DFT results

In-N bond breaking by OH⁻(aq) in InN modeled as an InCl2(H2O)-NHIn(OH)2(H2O) cluster, 3 additional explicit water molecules, 1 M etchant, hydrolysis by r2SCAN-D4/SMD//B3LYP-D4 (remark: this method missed its lab check; the metal has fewer neighbors than in many solids, so may react far more easily than its film; the metal may hold too few waters; ωB97M-V's barriers on metals are below measured ones; forms with a further bridge, which can be much lower, were left out) => Gibbs energy of activation at 25 °C taken as the largest increase from the reactants or any preceding minimum 55.8 kJ/mol, log10 of the Eyring rate constant per bond (s⁻¹) at 25 °C and 1 M etchant 3.0
a-GaZnO (Ga:Zn = 1:5), O atom (of a hydroxyl; neighbours Zn at 2.01 Å (which has 4 O), Zn at 2.06 Å (4 O), Zn at 2.10 Å (4 O); H at 0.968 Å; 0.97 Å from the defect) at interstitial H (charge +1; as a hydroxyl; nearest metals Zn at 2.6 Å, Zn at 2.6 Å, Zn at 2.7 Å, Zn at 3.1 Å and Ga at 3.4 Å), 1 eV broadening, energies calibrated against the measured ZnO peak by r2SCAN with half a core hole (remark: such values missed their lab check; a learned potential made the glass; includes a lasting rearrangement of the glass) => O K-edge XANES onset energy at σ = 0.25 Mb 533.87 eV, center of gravity of the O K-edge absorption from 528 to 548 eV 540.35 eV, photon energy of the 1st of 3 absorption maxima at the oxygen K edge 536.4 eV, O K-edge absorption peak energy (2nd of 3 peaks) 539.8 eV, energy of the 3rd of 3 peaks in the O K-edge XAS spectrum 544.2 eV
CH3NHCCH on θ-CuAl2(101), Al/Cu termination by RPBE//rev-vdW-DF2 (remark: the same calculation in rev-vdW-DF2 missed its lab check on binding energies) => harmonic Gibbs free energy of adsorption at 10 Pa and 200 °C -0.42 eV, harmonic Gibbs free energy of adsorption at 10 Pa and 300 °C -0.13 eV, harmonic Gibbs free energy of adsorption at 10 Pa and 400 °C 0.16 eV
a-GaZnO (Ga:Zn = 2:1), Zn atom (bonded to 4 O; 3.13 Å from the defect) at interstitial H (charge -1; as H on metal; nearest metals Ga at 1.6 Å, Ga at 2.7 Å, Zn at 3.0 Å, Zn at 3.0 Å and Ga at 3.1 Å) by r²SCAN (remark: not checked against measurements; a learned potential made the glass; usually not the lowest form at this charge; without the cell's charged background, about 0.2 eV higher per unit of positive charge; with the core hole its sign may differ) => Zn 1s BE shift (initial state only) vs. mean Zn BE of the defect-free film -0.02 eV, ΔE_B(Zn 1s, initial state) with respect to the same site in the defect-free cell -0.06 eV